crystal, case, method, remark, common logarithm of the rate coefficient in s⁻¹ for crossing the barrier from the adsorbed state at 25 °C, common logarithm of the rate coefficient in s⁻¹ for crossing the barrier from the adsorbed state at 250 °C, common logarithm of the rate coefficient in s⁻¹ for crossing the barrier from the adsorbed state at 600 °C
a-SiO2 with a free-OH surface coverage of 1.4 groups/nm², "etch step (*O)2SiF2 + HF(g) + HF(g) → (*O)SiF3 + *OH + HF(g) (HF breaking the Si-O back bond, with a second HF as the proton's relay; once the site has reacted with 1 HF), Si center, neighbors before reaction F (1.58 Å), F (1.58 Å), O (1.59 Å) and O (1.61 Å), scission of the 1.59 Å bond, 1.45 nm² cell", transition-state theory on HSE06-D3(BJ)//r2SCAN+rVV10 with a ωB97M-V cluster correction, "r2SCAN+rVV10 missed its lab check on barriers; one patch of a glass that a learned potential made; one site of one small amorphous model; other bonds change too; the surface is metastable, as it has a lower form", -10.6, -1.4, 3.4